PBEsol gives Co50Mo50 (amorphous) (melt-quenched, begun with parallel moments) (remark: a learned potential made the glass) a typical nearest Co–Co distance of 2.35 angstrom, a typical interatomic distance from cobalt to the closest molybdenum of 2.41 angstrom and a typical nearest Mo–Mo distance of 2.58 angstrom.